DFT results

La3Al15Zr5O37 [No. 9], using the La3Al15Ti5O37 cell parameters by HISS (remark: doubtful: the cells may differ in a second way, such as a distortion that only some of them made, so their differences needn't come from the stated change) => computed electronic band gap 6.22 eV
CaAu5Si2 [No. 71], uniaxial strain ∥ [010]: +1%, transverse dimensions constant by HSE12s+SOC => computed electronic band gap 0.00 eV
Ga3In3P2Sb4 [Cm], +3% biaxial strain in the (001) plane by DFT-HSE06 => computed electronic band gap 0.27 eV
SrAg2S2 [No. 141], -0.75% strain applied along the [100] axis by DFT-PBEsol => computed electronic band gap 1.89 eV
WMoRu5Ir [C2] by DFT-HSE06 => computed electronic band gap 0.00 eV
TiMnFePt [No. 47], uniaxial strain ∥ [001]: +2.4%, transverse dimensions constant by DFT-PBEsol => computed electronic band gap 0.00 eV
PbMgS2 [P3m1] by WC => computed electronic band gap 1.13 eV
HgSnBi2 [No. 225], using the CdSnBi2 cell parameters by PBEsol+D3 => computed electronic band gap 0.00 eV